Simulation summary

* monoclinic (P21/c) ZrO2 with Y on 6.25% of the cation sites and compensating vacancies on 1.56% of the O sites, clamped to the polar phase's (001) plane at +3% biaxial strain, in its own lowest orientation, one quasi-random Zr30Y2O63 cell: r²SCAN (remark: not checked against measurements) orientationally averaged static dielectric constant, clamped cell 20.2, ε_r,⊥ (static, clamped), long axis and twofold axis in the film's plane 21.9, average high-frequency dielectric constant ε_∞ 4.74, lowest principal static dielectric constant at constant strain 17.6, middle principal static relative permittivity at fixed strain 21.2, maximum principal static dielectric constant, strain-clamped 22.0
* monoclinic P21/c HfO2 with uncompensated V_O on 1.56% of the O sites, sharing the in-plane lattice of the polar phase's (111) film at 0% biaxial strain, in the orientation where its own energy is lowest, Hf32O63 computational cell: r²SCAN (remark: not checked against measurements; the monoclinic phase is strongly distorted) orientationally averaged static dielectric constant, clamped cell 24.7, ε_zz(0) at fixed strain, z along the film normal, long axis ≈55° and twofold axis ≈55° from z, z within its acute angle 20.3, average high-frequency dielectric constant ε_∞ 4.68, lowest principal static dielectric constant at constant strain 15.3, middle principal static relative permittivity at fixed strain 22.6, maximum principal static dielectric constant, strain-clamped 36.2
* layered Ruddlesden-Popper perovskite Ca3Zr2O7, (001) film at -2% biaxial strain, space group Cmc21, the ideal Ruddlesden-Popper cell's axes a ≤ b, single domain at 0 K and fixed strain: GGA-PBEsol (remark: not checked against measurements) mean static dielectric constant ε_0 28.3, out-of-plane static dielectric constant 30.3, static ε_r (E ∥ a) 27.2, total (electronic + ionic) dielectric constant along b 27.2, static permittivity ε_c 30.3
* perovskite BaTiO3 with 1 Ti for Ba and 1 Ba vacancy in 8 formula units, lowest arrangement found, stress-free, space group Pm, pseudocubic axes a ≤ b ≤ c, single domain at 0 K and fixed strain: DFT-LDA (remark: the same calculation in r2SCAN+rVV10 missed its lab check; the cell is polar, so this may be a frozen ferroelectric's response) mean static dielectric constant ε_0 44.4, static ε_r (E ∥ a) 69.6, total (electronic + ionic) dielectric constant along b 47.2, static permittivity ε_c 16.6
* tetragonal (P42/nmc) phase of ZrO2 doped with Ni on 6.25% of cation sites, with 3.12% of the O sites vacant for charge compensation, cell and ions relaxed to zero stress, single Zr30Ni2O62 SQS cell: GGA-PBEsol (remark: the same calculation in r2SCAN+rVV10 missed its lab check) orientationally averaged static dielectric constant, clamped cell 41.0, lowest principal static dielectric constant at constant strain 21.5, middle principal static relative permittivity at fixed strain 48.5, maximum principal static dielectric constant, strain-clamped 53.1
* polar orthorhombic (Pca21) HfO2 with B on 12.5% of the cation sites and compensating vacancies on 3.12% of the O sites, cell and ions relaxed to zero stress, single Hf28B4O62 SQS cell: r2SCAN+rVV10 orientationally averaged static dielectric constant, clamped cell 19.9, ε_aa(0) at fixed strain, a being the long axis 17.2, static relative permittivity ε_r along the b axis at constant strain 20.1, static dielectric constant along the polar c axis at fixed strain 22.3
* perovskite BaTiO3 with 6 Zr for Ti in 8 formula units, one quasi-random cell, stress-free, space group Cmc21, pseudocubic axes a ≤ b ≤ c, single domain at 0 K and fixed strain: DFT-LDA (remark: the same calculation in r2SCAN+rVV10 missed its lab check; the cell is polar, so this may be a frozen ferroelectric's response) mean static dielectric constant ε_0 75.2, static ε_r (E ∥ a) 90.6, total (electronic + ionic) dielectric constant along b 90.6, static permittivity ε_c 44.3
* vacancy-compensated N-doped HfO2 (monoclinic, P21/c) with 6.25% N on anion sites and 3.12% vacancies on O sites, Hf32O58N4 periodic cell, no epitaxial constraint, relaxed lattice: r2SCAN+rVV10 orientationally averaged static dielectric constant, clamped cell 17.2, lowest principal static dielectric constant at constant strain 15.0, middle principal static relative permittivity at fixed strain 18.0, maximum principal static dielectric constant, strain-clamped 18.6
* Ce-doped t-HfO2 (P42/nmc, 25% Ce on cation sites), cell and ions relaxed to zero stress, single Hf24Ce8O64 SQS cell: r²SCAN (remark: the same calculation in r2SCAN+rVV10 missed its lab check; the tetragonal cell is distorted, and is tetragonal only on average; the cell is held, and may deform if free; linear only in small fields; functionals disagree widely) orientationally averaged static dielectric constant, clamped cell 40.9, lowest principal static dielectric constant at constant strain 23.3, middle principal static relative permittivity at fixed strain 38.5, maximum principal static dielectric constant, strain-clamped 60.9
* tetragonal (P42/nmc) phase of Hf0.5Zr0.5O2 doped with Mg on 3.12% of cation sites, with 1.56% of the O sites vacant for charge compensation, polar-phase (111) in-plane lattice, ε_∥ = +3%, this phase in its lowest-energy epitaxial orientation, single quasirandom Zr16Hf15MgO63 supercell: r²SCAN (remark: the same calculation in r2SCAN+rVV10 missed its lab check; the tetragonal cell is distorted, and is tetragonal only on average) orientationally averaged static dielectric constant, clamped cell 37.5, out-of-plane static permittivity at fixed strain, fourfold axis about 55° from the film normal 29.4, lowest principal static dielectric constant at constant strain 19.3, middle principal static relative permittivity at fixed strain 37.3, maximum principal static dielectric constant, strain-clamped 55.9
* perovskite-type CaTiO3 in which yttrium replaces 1 of the titanium atoms and fluorine replaces 1 of the oxygen atoms in 8 formula units, most stable configuration found, fully relaxed, P1 symmetry, pseudocubic a ≤ b ≤ c, clamped single-domain values at 0 K: DFT-LDA (remark: the same calculation in r2SCAN+rVV10 missed its lab check; the cell is polar, so this may be a frozen ferroelectric's response; r2SCAN+rVV10 overestimates undoped CaTiO3's permittivity) mean static dielectric constant ε_0 70.5, static ε_r (E ∥ a) 66.9, total (electronic + ionic) dielectric constant along b 84.7, static permittivity ε_c 59.9
* Ce-doped t-HfO2 (P42/nmc, 6.25% Ce on cation sites), polar-phase (001) in-plane lattice, ε_∥ = -1%, this phase in its lowest-energy epitaxial orientation, single quasirandom Hf30Ce2O64 supercell: r2SCAN+rVV10 (remark: this method missed its lab check) orientationally averaged static dielectric constant, clamped cell 58.0, zero-frequency out-of-plane permittivity, strain-clamped, with in-plane fourfold axis 82.2, lowest principal static dielectric constant at constant strain 18.2, middle principal static relative permittivity at fixed strain 73.3, maximum principal static dielectric constant, strain-clamped 82.4
* Hf0.5Zr0.5O2 with the monoclinic P21/c structure and 12.5% cationic substitution by Te, cell and ions relaxed to zero stress, single Hf14Zr14Te4O64 SQS cell: DFT-LDA orientationally averaged static dielectric constant, clamped cell 22.2, lowest principal static dielectric constant at constant strain 19.1, middle principal static relative permittivity at fixed strain 22.8, maximum principal static dielectric constant, strain-clamped 24.8
* perovskite SrTiO3 with 7 Ca for Sr in 8 formula units, one quasi-random cell, stress-free, space group Pm, pseudocubic axes a ≤ b ≤ c, single domain at 0 K and fixed strain: DFT-LDA (remark: the same calculation in r2SCAN+rVV10 missed its lab check; functionals disagree over twofold along one direction; functionals disagree on how polar it is; the cell is polar, so this may be a frozen ferroelectric's response; omits the quantum motion that keeps real SrTiO3 non-polar) mean static dielectric constant ε_0 206, static ε_r (E ∥ a) 178, total (electronic + ionic) dielectric constant along b 257, static permittivity ε_c 183
* tetragonal (P42/nmc) phase of Hf0.5Zr0.5O2 doped with Sc on 6.25% of cation sites, with 1.56% of the O sites vacant for charge compensation, polar-phase (111) in-plane lattice, ε_∥ = +3%, this phase in its lowest-energy epitaxial orientation, single quasirandom Hf15Zr15Sc2O63 supercell: r²SCAN (remark: the same calculation in r2SCAN+rVV10 missed its lab check; the tetragonal cell is distorted, and is tetragonal only on average) orientationally averaged static dielectric constant, clamped cell 26.9, out-of-plane static permittivity at fixed strain, fourfold axis about 55° from the film normal 23.2, lowest principal static dielectric constant at constant strain 18.7, middle principal static relative permittivity at fixed strain 25.7, maximum principal static dielectric constant, strain-clamped 36.2
* perovskite CaTiO3, (001) film clamped to the lattice of SrVO3, space group P21/m, pseudocubic axes a ≤ b, single domain at 0 K and fixed strain: DFT-LDA (remark: the same calculation in r2SCAN+rVV10 missed its lab check; functionals disagree over twofold along one direction; r2SCAN+rVV10 overestimates undoped CaTiO3's permittivity) mean static dielectric constant ε_0 222, out-of-plane static dielectric constant 174, static ε_r (E ∥ a) 237, total (electronic + ionic) dielectric constant along b 257, static permittivity ε_c 173
* tetragonal (P42/nmc) phase of HfO2 doped with Sr on 3.12% of cation sites, with 1.56% of the O sites vacant for charge compensation, polar-phase (111) in-plane lattice, ε_∥ = +1%, this phase in its lowest-energy epitaxial orientation, single quasirandom Hf31SrO63 supercell: GGA-PBEsol (remark: the same calculation in r2SCAN+rVV10 missed its lab check; the tetragonal cell is distorted, and is tetragonal only on average) orientationally averaged static dielectric constant, clamped cell 27.9, out-of-plane static permittivity at fixed strain, fourfold axis about 55° from the film normal 24.6, lowest principal static dielectric constant at constant strain 21.9, middle principal static relative permittivity at fixed strain 26.8, maximum principal static dielectric constant, strain-clamped 34.8
* polar o-phase (Pca21) ZrO2 containing uncompensated O vacancies at a site concentration of 3.12%, Zr32O62 periodic cell, no epitaxial constraint, relaxed lattice: DFT-LDA (remark: not checked against measurements) orientationally averaged static dielectric constant, clamped cell 24.5, average high-frequency dielectric constant ε_∞ 6.09, ε_aa(0) at fixed strain, a being the long axis 21.8, static relative permittivity ε_r along the b axis at constant strain 26.5, static dielectric constant along the polar c axis at fixed strain 25.3
* polar o-phase of ZrO2 (Pca2₁), (101) film, biaxial in-plane strain of +1%: r²SCAN (remark: not checked against measurements) orientationally averaged static dielectric constant, clamped cell 27.1, out-of-plane static relative permittivity of the film, strain-clamped 25.2, average high-frequency dielectric constant ε_∞ 5.04, ε_aa(0) at fixed strain, a being the long axis 22.2, static relative permittivity ε_r along the b axis at constant strain 30.2, static dielectric constant along the polar c axis at fixed strain 28.7
* Y-doped m-HfO2 (space group P21/c), 6.25 cat.% Y, with 1.56% compensating and 3.12% uncompensated vacancies on the O sites, cell and ions relaxed to zero stress, single Hf30Y2O61 SQS cell: r2SCAN+rVV10 (remark: not checked against measurements) orientationally averaged static dielectric constant, clamped cell 17.6, average high-frequency dielectric constant ε_∞ 4.93, lowest principal static dielectric constant at constant strain 14.8, middle principal static relative permittivity at fixed strain 18.3, maximum principal static dielectric constant, strain-clamped 19.5
* monoclinic (P21/c) ZrO2 with Ge on 3.12% of the cation sites and uncompensated vacancies on 1.56% of the O sites, stress-free, one quasi-random Zr31GeO63 cell: GGA-PBEsol (remark: not checked against measurements) orientationally averaged static dielectric constant, clamped cell 20.7, average high-frequency dielectric constant ε_∞ 5.36, lowest principal static dielectric constant at constant strain 17.4, middle principal static relative permittivity at fixed strain 21.6, maximum principal static dielectric constant, strain-clamped 23.2
* polar orthorhombic (Pca21) ZrO2 with Sr on 3.12% of the cation sites and Mo on 3.12% of the cation sites, stress-free, one quasi-random Zr30SrMoO64 cell: r²SCAN orientationally averaged static dielectric constant, clamped cell 29.3, ε_aa(0) at fixed strain, a being the long axis 23.0, static relative permittivity ε_r along the b axis at constant strain 31.3, static dielectric constant along the polar c axis at fixed strain 33.7
* perovskite BaTiO3 with 1 Mg_Ti and 2 Ta_Ti substitutions in 8 formula units, lowest-energy config. found, zero-stress cell, s.g. Cm, pc axes a ≤ b ≤ c, monodomain, const. strain, 0 K: r2SCAN+rVV10 with PBEsol's Born charges and ε∞ (remark: this method missed its lab check; the cell is polar, so this may be a frozen ferroelectric's response) mean static dielectric constant ε_0 61.9, static ε_r (E ∥ a) 67.7, total (electronic + ionic) dielectric constant along b 58.9, static permittivity ε_c 58.9
* polar orthorhombic HfO2 (space group 29) with a cation-site Ti fraction of 12.5%, (111) epitaxial film, +2% biaxial strain, alloy modeled by one Hf28Ti4O64 SQS: r²SCAN (remark: not checked against measurements) orientationally averaged static dielectric constant, clamped cell 33.2, out-of-plane static relative permittivity of the film, strain-clamped 36.3, average high-frequency dielectric constant ε_∞ 4.88, ε_aa(0) at fixed strain, a being the long axis 21.9, static relative permittivity ε_r along the b axis at constant strain 35.4, static dielectric constant along the polar c axis at fixed strain 42.4